First-principles data

[PBEsol on HSE06 geometries] HfZrO4 (space group Pc), W on Hf's site next to interstitial O, polar orthorhombic phase, Hf and Zr in alternate (001) planes, charge -2, spin 1, about C1 symmetry, nucleus: W with 7 O at 1.98 to 2.28 Å, part of the defect and with the most spin (remark: transition-metal guests' couplings missed their lab check; much of the isotropic part may be the PAW potential's error; the PAW potential made test molecules' isotropic parts too large; the orbital term is left out, and may be large; the isotropic part lacks core polarization): isotropic ¹⁸³W hyperfine coupling a = -82.8 MHz